Within r²SCAN, MoO6RuSc in P-421m, tetragonal (remark: the magnetic order is undecided) is found to have a largest atomic moment of 0.90 μB, a magnetisation of 0.12 T, a size of the spin polarisation at Fermi level of 98 % and a lead of parallel spins over the best other order of 0.0 meV per magnetic atom.
Within HSE, N2O10Y2Zr5 in P-1, triclinic is found to have a calculated least direct gap of 4.40 eV and a calculated band gap with spin-orbit coupling of 4.26 eV.
Within HSEsol, AgCl3Rb in I4/mmm, tetragonal is found to have a density of 3.87 g/cm³ and an energy above competing phases of -18 meV/atom.
Within r²SCAN, AlMnPa in Imma, orthorhombic is found to have a largest atomic moment of 3.05 μB, a magnetisation of 0.41 T, a size of the spin polarisation at Fermi level of 54 % and a lead of parallel spins over the best other order of 15 meV per magnetic atom.
Within r2SCAN+rVV10, Sc2SiTe5 in P-31m, trigonal is found to have an energy of formation of -0.89 eV/atom.
Within r²SCAN, Ge3LaNi in I4mm, tetragonal is found to have an energy of formation of -0.64 eV/atom.
Within r2SCAN+rVV10, an In2Se4TeTl4(001) slab in Cmc21, orthorhombic is found to have a surface energy of 0.28 J/m2.
Cr3Ga in Pm-3n was studied in r²SCAN, where its largest atomic moment equals 2.96 μB, its magnetisation equals 0.00 T, its size of the spin polarisation at Fermi level equals 0.00 % and its lead of parallel spins over the best other order equals -204 meV per magnetic atom.
Within HSE06 fit to orders, Monte Carlo, sodium cuprate(III) in Fd-3m, cubic (transition: Curie) is found to have a Curie temperature by the fit to orders in HSE06 of 316 K.
Within r2SCAN+rVV10, Rh2S6SiZn in Cm, monoclinic is found to have a volume of 17.6 Å³/atom.
Within r2SCAN+rVV10, NiPtS2 in P1, triclinic is found to have a net moment of 0.00 μB/atom.
Ac2O2Se in P63/mmc, hexagonal was studied in r2SCAN+rVV10, where its density equals 8.16 g/cm³, its energy above competing phases equals 36 meV/atom and its cohesive energy equals 6.59 eV/atom.
In experiments on TaSe2 (2H, P63/mmc), the density is 8.66 g/cm³. Within r2SCAN+rVV10, tantalum(IV) selenide in P-3m1, trigonal (spin-unpolarized) is found to have a density of 8.42 g/cm³, a cohesive energy of 5.50 eV/atom and a states at Fermi level of 0.368 per eV per atom.
FeIr2Sc in Fm-3m, cubic was studied in r²SCAN, where its volume equals 15.0 Å³/atom.
Within r²SCAN, Ru2OsO6 in P42/mnm is found to have a density of 8.54 g/cm³, an energy above competing phases of -5 meV/atom, a cohesive energy of 5.36 eV/atom and a states at Fermi level of 0.42 per eV per atom.
selenium(II) bromide in P42/mnm, tetragonal was studied in HSE, where its calculated band gap equals 1.89 eV.
Within r²SCAN, MoN4Ti2 in Pnma, orthorhombic is found to have an energy of formation of -1.31 eV/atom.
CaGa3Pd4 in P63/mmc, hexagonal was studied in r²SCAN, where its energy of formation equals -0.70 eV/atom.
Within r2SCAN+rVV10, CGa in P-1, triclinic is found to have a volume of 14.2 Å³/atom.
Ga2Hf2N in Pmmn, orthorhombic was studied in r²SCAN, where its net moment equals 0.00 μB/atom.
Hg2Te in P3m1, trigonal was studied in r2SCAN+rVV10, where its volume equals 31.7 Å³/atom.
Within r²SCAN, manganous oxide in C2/c, monoclinic is found to have a net moment of 0.00 μB/atom.
In experiments on K2TiF6 (P-3m1), the density is 3.012 g/cm³ (trigonal). K2TiF6 in P-3m1 was studied in r2SCAN+U, where its density equals 3.07 g/cm³.
strontium difluoride in Amm2, orthorhombic was studied in r²SCAN, where its net moment equals 0.00 μB/atom.
Within r2SCAN+rVV10, Ir3Pt2P2 in Cmcm is found to have an energy of formation of -0.41 eV/atom.
Within HSE, Li4O5Se in I4/m, tetragonal is found to have a calculated band gap of 3.79 eV.
AlGe3N5 in P63/m, hexagonal was studied in r²SCAN, where its energy of formation equals -0.41 eV/atom.
Within r2SCAN+rVV10, B2Sb in C2/m, monoclinic (spin-unpolarized) is found to have a density of 5.09 g/cm³ and a cohesive energy of 5.15 eV/atom.
CrO5SiV in C2/c, monoclinic was studied in r²SCAN (remark: the magnetic order is undecided), where its largest atomic moment equals 2.37 μB, its magnetisation equals 0.00 T and its lead of parallel spins over the best other order equals -139 meV per magnetic atom.
Within GGA-PBEsol, Al7MnTi8 in I4/mmm, tetragonal is found to have a volume of 15.4 Å³/atom.
Sr2YPSe6 in P-1 was studied in r²SCAN, where its volume equals 30.2 Å³/atom.
Within r²SCAN, Cu2FeGaS4 in I-42m, tetragonal is found to have a volume of 18.4 Å³/atom.